DFT results

r2SCAN+rVV10//rev-vdW-DF2 gives the reaction Ru(tmm)(CO)3* + O* → Ru(CH2C(CH)CH2)(CO)3* + OH* on Ru(10-11) (tmm: trimethylenemethane) (remark: the same calculation in rev-vdW-DF2 missed its lab check) an activation barrier from reactants adsorbed at infinite separation of 1.40 eV.
optB88-vdW//rev-vdW-DF2 predicts that the reaction HI* + Cl* → HCl* + I* on Mo(110) (remark: the same calculation in rev-vdW-DF2 missed its lab check) has an activation barrier from reactants adsorbed at infinite separation of 0.22 eV.
optB88-vdW//rev-vdW-DF2 gives SiH$_4$* + Cl* → SiH$_3$* + HCl* on Rh(111) (4.0 Cl/nm² precoverage) (supercell area of 1.01 nm²) (remark: the same calculation in rev-vdW-DF2 missed its lab check on clean surfaces' barriers; an adsorbed state may be short-lived; it may split as it lands; the saddle has no imaginary mode on a rigid slab; a lower path, on which other bonds change too, may exist; DFT didn't follow the whole path) an activation barrier from reactants adsorbed at infinite separation of 0.18 eV.
rev-vdW-DF2 predicts that *N$_2$H$_4$ + *Cl → *NH$_2$NH + *HCl on Ir(111) (remark: this method missed its lab check; a lower minimum lies just before the saddle) has an activation barrier from reactants adsorbed at infinite separation of 1.19 eV.